First-principles data

Zn-substituted Al(111) (one host atom replaced in the top layer) was studied in BEEF-vdW on rescaled rev-vdW-DF2 geometries (remark: the same calculation in rev-vdW-DF2 missed its lab check on pure metals), where its substitution energy (Zn taken from solid Zn, Al returned to solid Al) equals -0.05 eV and its segregation energy (from the like site 4.7 Å deep, negative if this site is favored) equals -0.19 eV.
Within RPBE on rescaled rev-vdW-DF2 geometries, substitutional Zn at the Al site 4.4 Å below the Al/Ir-terminated IrAl(110) surface (remark: the same calculation in rev-vdW-DF2 missed its lab check on pure metals) is found to have a substitution energy (Zn taken from solid Zn, Al returned to solid Al) of 1.36 eV.
Within r2SCAN+rVV10 on rescaled rev-vdW-DF2 geometries, P in place of one Ti atom 1.3 Å below the Si-terminated C49-TiSi2(021) surface (axes a < c < b, P relaxes off the site) (remark: the same calculation in rev-vdW-DF2 missed its lab check on pure metals; the real surface would probably be partly covered by its own adatoms; metastable, as the impurity lies lower away from the site) is found to have a substitution energy (P taken from gaseous PH3 minus 3/2 H2, Ti returned to solid Ti) of 2.45 eV.
Within BEEF-vdW on rescaled rev-vdW-DF2 geometries, Si_Ni antisite 5.0 Å below the Ni/Si-terminated NiSi(010) surface (indexed with b < a < c) (remark: the same calculation in rev-vdW-DF2 missed its lab check on pure metals) is found to have a substitution energy (Si taken from solid Si, Ni returned to ferromagnetic solid Ni) of 2.48 eV.
the Mg_Pd defect 4.5 Å below the Pd(111) surface was studied in BEEF-vdW on rescaled rev-vdW-DF2 geometries (remark: the same calculation in rev-vdW-DF2 missed its lab check on pure metals), where its substitution energy (Mg taken from solid Mg, Pd returned to solid Pd) equals -2.19 eV.
Hf in place of one Al atom in the top plane of the Al/Ni-terminated NiAl(110) surface was studied in r2SCAN+rVV10 on rescaled rev-vdW-DF2 geometries (remark: the same calculation in rev-vdW-DF2 missed its lab check on pure metals), where its substitution energy (Hf taken from solid Hf, Al returned to solid Al) equals 0.30 eV and its segregation energy (from the like site 4.2 Å deep, negative if this site is favored) equals -0.60 eV.
Within rev-vdW-DF2, the Ta_Cu defect 3.6 Å below the Cu(100) surface (remark: this method missed its lab check on pure metals) is found to have a substitution energy (Ta taken from solid Ta, Cu returned to solid Cu) of 1.19 eV and a segregation energy (from the like site 5.4 Å deep, negative if this site is favored) of 0.11 eV.
Within rev-vdW-DF2, F_Ni in the outermost plane of δ-Ni2Si(100) (Ni termination) (shortest axis b, longest axis c, fluorine relaxes out of the lattice site) (remark: this method missed its lab check on pure metals; the clean slab may be magnetic) is found to have a substitution energy (F taken from gaseous HF minus ½ H2, Ni returned to ferromagnetic solid Ni) of -0.78 eV.
Within BEEF-vdW on rescaled rev-vdW-DF2 geometries, a single Mg_Si defect 4.4 Å beneath the Si-terminated t-MoSi2(112) surface (remark: the same calculation in rev-vdW-DF2 missed its lab check on pure metals) is found to have a substitution energy (Mg taken from solid Mg, Si returned to solid Si) of 1.48 eV.
Within RPBE on rescaled rev-vdW-DF2 geometries, substitutional Ag at the Al site 2.1 Å below the Al/Co-terminated CoAl(110) surface (remark: the same calculation in rev-vdW-DF2 missed its lab check on pure metals) is found to have a substitution energy (Ag taken from solid Ag, Al returned to solid Al) of 2.96 eV and a segregation energy (from the like site 4.1 Å deep, negative if this site is favored) of 0.07 eV.
Within r2SCAN+rVV10 on rescaled rev-vdW-DF2 geometries, the S_W defect 3.1 Å below the W(100) surface (remark: the same calculation in rev-vdW-DF2 missed its lab check on pure metals) is found to have a substitution energy (S taken from gaseous H2S minus H2, W returned to solid W) of 2.48 eV and a segregation energy (from the like site 4.6 Å deep, negative if this site is favored) of -0.74 eV.
Mo substituting for one Pt atom at a depth of 4.0 Å in Si-terminated PtSi(011) (indexed with b < a < c) was studied in RPBE on rescaled rev-vdW-DF2 geometries (remark: the same calculation in rev-vdW-DF2 missed its lab check on pure metals), where its substitution energy (Mo taken from solid Mo, Pt returned to solid Pt) equals 0.89 eV.
Within rev-vdW-DF2, the P_Ru defect 4.2 Å below the Ru(0001) surface (remark: this method missed its lab check on pure metals) is found to have a substitution energy (P taken from gaseous PH3 minus 3/2 H2, Ru returned to solid Ru) of 0.27 eV.
Within RPBE on rescaled rev-vdW-DF2 geometries, As substituting for one Ta atom at a depth of 4.2 Å in Si-terminated TaSi2(10-12) (remark: the same calculation in rev-vdW-DF2 missed its lab check on pure metals; metastable, as a structure with a displaced host atom lies lower) is found to have a substitution energy (As taken from gaseous AsH3 minus 3/2 H2, Ta returned to solid Ta) of 3.86 eV.
substitutional Mo on the Ti site in amorphous TiN (mean value over the sites sampled) was studied in PBEsol on r2SCAN geometries (remark: not checked against measurements; a learned potential made the glass), where its substitution energy (against bulk Mo and bulk Ti) equals 2.28 eV.
Within BEEF-vdW on rescaled rev-vdW-DF2 geometries, a single W_Al defect 2.8 Å beneath the Al-terminated RuAl(100) surface (remark: the same calculation in rev-vdW-DF2 missed its lab check on pure metals) is found to have a substitution energy (W taken from solid W, Al returned to solid Al) of 0.68 eV and a segregation energy (from the like site 5.8 Å deep, negative if this site is favored) of 0.30 eV.
Within RPBE on rescaled rev-vdW-DF2 geometries, Pt-substituted Ir(111) (one host atom replaced in the top layer) (remark: the same calculation in rev-vdW-DF2 missed its lab check on pure metals) is found to have a substitution energy (Pt taken from solid Pt, Ir returned to solid Ir) of -0.34 eV and a segregation energy (from the like site 4.4 Å deep, negative if this site is favored) of -0.56 eV.
Within RPBE on rescaled rev-vdW-DF2 geometries, C in place of one Mo atom 3.0 Å below the Mo(100) surface (C relaxes off the site) (remark: the same calculation in rev-vdW-DF2 missed its lab check on pure metals) is found to have a substitution energy (C taken from gaseous CH4 minus 2 H2, Mo returned to solid Mo) of 3.80 eV and a segregation energy (from the like site 4.6 Å deep, negative if this site is favored) of -0.17 eV.
Within r2SCAN+rVV10 on rescaled rev-vdW-DF2 geometries, Br in place of one Nb atom 3.3 Å below the Si-terminated NbSi2(10-12) surface (Br relaxes off the site) (remark: the same calculation in rev-vdW-DF2 missed its lab check on pure metals; a host atom moved far off its site; metastable, as a structure with a displaced host atom lies over 1 eV lower) is found to have a substitution energy (Br taken from gaseous HBr minus ½ H2, Nb returned to solid Nb) of 5.81 eV.
Within RPBE on r2SCAN geometries, substitutional Pt on the Ti site in amorphous Ti42C17N41 (mean value over the sites sampled) (remark: not checked against measurements; a learned potential made the glass) is found to have a substitution energy (against bulk Pt and bulk Ti) of 3.85 eV.
P in place of one Si atom 4.2 Å below the Si-terminated MnP-type RhSi(011) surface (axes b < a < c) was studied in RPBE on rescaled rev-vdW-DF2 geometries (remark: the same calculation in rev-vdW-DF2 missed its lab check on pure metals), where its substitution energy (P taken from gaseous PH3 minus 3/2 H2, Si returned to solid Si) equals 0.33 eV.
Al-substituted Ta(110) (one host atom replaced in the top layer) was studied in RPBE on rescaled rev-vdW-DF2 geometries (remark: the same calculation in rev-vdW-DF2 missed its lab check on pure metals), where its substitution energy (Al taken from solid Al, Ta returned to solid Ta) equals -0.84 eV and its segregation energy (from the like site 4.6 Å deep, negative if this site is favored) equals -0.50 eV.
substitutional Sn at a top-layer Co site of the Co/Si-terminated CoSi2(110) surface (tin relaxes away from the ideal site) was studied in BEEF-vdW on rescaled rev-vdW-DF2 geometries (remark: the same calculation in rev-vdW-DF2 missed its lab check on pure metals), where its substitution energy (Sn taken from solid α-Sn, Co returned to ferromagnetic solid Co) equals 0.51 eV and its segregation energy (from the like site 3.8 Å deep, negative if this site is favored) equals -3.34 eV.
Within rev-vdW-DF2, Sn substituting for one Ni atom at a depth of 3.8 Å in Si-terminated NiSi2(111) (remark: this method missed its lab check on pure metals; metastable, as a structure with a displaced host atom lies over 1 eV lower) is found to have a substitution energy (Sn taken from solid α-Sn, Ni returned to ferromagnetic solid Ni) of 4.90 eV.
Mo in place of one Ti atom 4.2 Å below the TiN(100) surface was studied in BEEF-vdW on rescaled rev-vdW-DF2 geometries (remark: the same calculation in rev-vdW-DF2 missed its lab check on pure metals), where its substitution energy (Mo taken from solid Mo, Ti returned to solid Ti) equals 3.12 eV.
Within r2SCAN+rVV10 on rescaled rev-vdW-DF2 geometries, substitutional C at the Co site 0.1 Å below the Co/Si-terminated CoSi(100) surface (carbon relaxes away from the ideal site) (remark: the same calculation in rev-vdW-DF2 missed its lab check on pure metals; the slab may have a lower magnetic state; the clean slab may be magnetic) is found to have a substitution energy (C taken from gaseous CH4 minus 2 H2, Co returned to ferromagnetic solid Co) of 3.56 eV.
one fluorine atom replacing aluminum in the uppermost plane of the aluminum-terminated (001) face of theta-CuAl2 (fluorine relaxes away from the ideal site) was studied in BEEF-vdW on rescaled rev-vdW-DF2 geometries (remark: the same calculation in rev-vdW-DF2 missed its lab check on pure metals; metastable, as the impurity lies lower away from the site), where its substitution energy (F taken from gaseous HF minus ½ H2, Al returned to solid Al) equals -1.45 eV and its segregation energy (from the like site 4.7 Å deep, negative if this site is favored) equals -1.77 eV.
Within rev-vdW-DF2, substitutional Mg at a top-layer Al site of the Al/Rh-terminated RhAl(110) surface (remark: this method missed its lab check on pure metals) is found to have a substitution energy (Mg taken from solid Mg, Al returned to solid Al) of 0.48 eV and a segregation energy (from the like site 4.3 Å deep, negative if this site is favored) of -0.29 eV.
Within r2SCAN+rVV10 on rescaled rev-vdW-DF2 geometries, the W_Sc defect 2.6 Å beneath the Al/Sc-terminated (111) surface of Al3Sc (remark: the same calculation in rev-vdW-DF2 missed its lab check on pure metals) is found to have a substitution energy (W taken from solid W, Sc returned to solid Sc) of 1.63 eV and a segregation energy (from the like site 4.9 Å deep, negative if this site is favored) of -0.43 eV.
Within BEEF-vdW on rescaled rev-vdW-DF2 geometries, N substituting for one Ir atom at a depth of 3.5 Å in Si-terminated IrSi(011) (shortest axis b, longest axis c, nitrogen relaxes out of the lattice site) (remark: the same calculation in rev-vdW-DF2 missed its lab check on pure metals; a whole plane shifted sideways, so it may depend on the slab's size) is found to have a substitution energy (N taken from gaseous NH3 minus 3/2 H2, Ir returned to solid Ir) of 2.81 eV.
Ag substituting for one Si atom 2.1 Å beneath the Ru/Si-terminated (110) surface of CsCl-type RuSi was studied in RPBE on rescaled rev-vdW-DF2 geometries (remark: the same calculation in rev-vdW-DF2 missed its lab check on pure metals), where its substitution energy (Ag taken from solid Ag, Si returned to solid Si) equals 3.15 eV and its segregation energy (from the like site 4.2 Å deep, negative if this site is favored) equals 0.21 eV.
Within RPBE on rescaled rev-vdW-DF2 geometries, N in place of one Rh atom in the top plane of the stepped Rh(211) surface (N relaxes off the site) (remark: the same calculation in rev-vdW-DF2 missed its lab check on pure metals; metastable, as the impurity lies lower away from the site) is found to have a substitution energy (N taken from gaseous NH3 minus 3/2 H2, Rh returned to solid Rh) of 1.17 eV and a segregation energy (from the like site 4.5 Å deep, negative if this site is favored) of -2.54 eV.